Simulation summary

| Formula | Symmetry | Case | Theory | Average volume per atom [A^3/atom] |
|---|---|---|---|---|
| ordered Sc0.25Al0.75N | Pm | - | GGA-PBE | 11.6 |
| LiCaHSiO4 | P21 | - | MACE-MPA-0+D3(BJ) (machine-learned potential) | 10.8 |
| ordered Sc0.25In0.75N | Cm | - | GGA-PBE | 16.0 |
| ordered Zr0.5Ti0.5Si2 | Amm2 | (001) in-plane biaxial strain of +2% | PET-MAD-S 1.6 (machine-learned potential) | 15.8 |
| HfSnS2Se2 | Pm | - | PBE+D3(BJ) | 23.9 |
| Ge2ScGaS5 | P3m1 | - | DFT-LDA | 18.7 |
| Ta3Mo2CrN6 | C2/m | (001) in-plane biaxial strain of -2.25% | GGA-PBE | 9.9 |
| TiWAlC | P-6m2 | at 8 GPa | GGA-PBEsol | 12.7 |